Simulation summary

WSi₂ (C222) / PBEsol / density: 9.95 g/cm³ / energy above competing phases: 20 meV/atom / states at Fermi level: 0.06 per eV per atom; vs experiment: WSi2 (C11b, I4/mmm): density = 9870 kg/m³
LuLaB₂O₆ (P1̄), temperature: 300 / Boltzmann equation in PET-MAD, on a structure that the potential relaxed and DFT didn't / mean lattice thermal conductivity at 300 K by the Boltzmann equation in a learned potential: 0.91 W/(m K) / lattice thermal conductivity in its best direction at 300 K by the Boltzmann equation in a learned potential: 1.03 W/(m K) / lattice thermal conductivity in its worst direction at 300 K by the Boltzmann equation in a learned potential: 0.75 W/(m K) / ratio of the best direction's lattice thermal conductivity to the worst's at 300 K by the Boltzmann equation in a learned potential: 1.38 / mean lattice thermal conductivity with one isotope of each element at 300 K by the Boltzmann equation in a learned potential: 0.92 W/(m K) / mean width of the phonons, as a share of their frequency, at 300 K by the Boltzmann equation in a learned potential: 6.88 %
In₄LaRbI₈ (I4̄) / r2SCAN+rVV10 / change of the mean refractive index with pressure: 95.34 10⁻³ per GPa / largest stress-optic coefficient: 63.32 per TPa / largest acousto-optic figure of merit for longitudinal sound: 415.08 10⁻¹⁵ s³/kg / largest Brillouin figure n⁷p²/ρv: 3238 10⁻⁹ m² s/kg
Zn₂Nb₅Si (I4/mcm) / r2SCAN / formation energy: -0.3 eV/atom
InSbSe₃ (C2/m), temperature: 600, bands: hse06, carriers: electrons, doping: 19 / AMSET without the carriers' screening of phonons (r2SCAN's bands fitted to HSE06's, with spin-orbit coupling) / Seebeck coefficient with 10¹⁹ electrons per cm³ at 600 K by AMSET: -226 μV/K / peak power factor with electrons at 600 K by AMSET: 3.6 μW/(cm K²) / peak power factor with electrons at 600 K by AMSET along the best axis: 5.0 μW/(cm K²) / ratio of the best axis's peak power factor with electrons at 600 K by AMSET to the worst axis's at that doping: 2.5 / peak figure of merit with electrons at 600 K for an assumed lattice: 0.19
Be₂NiCo(221) surface (P4/mmm), no spin / r2SCAN / work function: 4.6 eV
Mg4VO5 (R-3m), temperature: 300 / Boltzmann equation in PET-OMat, on a structure that the potential relaxed and DFT didn't / share of the lattice thermal conductivity that is tunnelling between modes at 300 K by the Boltzmann equation in a learned potential: 3.23 % / share of the heat-carrying phonons' scattering that is by four-phonon collisions at 300 K by the Boltzmann equation in a learned potential: 10.4 % / free path beyond which half of the heat is carried at 300 K by the Boltzmann equation in a learned potential: 16.7 nm / lattice thermal conductivity along a at 300 K by the Boltzmann equation in a learned potential: 22.29 W/(m K) / lattice thermal conductivity along b at 300 K by the Boltzmann equation in a learned potential: 22.29 W/(m K) / lattice thermal conductivity along c at 300 K by the Boltzmann equation in a learned potential: 15.23 W/(m K)
Ta3SiN4 (Pm-3m) / r2SCAN / spin polarisation of the current, negative for the minority spin: 0.00 % / lowest plasma frequency of any direction: 8.95 eV / highest plasma frequency of any direction: 8.95 eV / resistivity times mean free path: 6.0 10⁻¹⁶ Ω m² / resistivity times mean free path, along the best axis: 6.0 10⁻¹⁶ Ω m² / resistivity times mean free path, along the worst axis: 6.0 10⁻¹⁶ Ω m²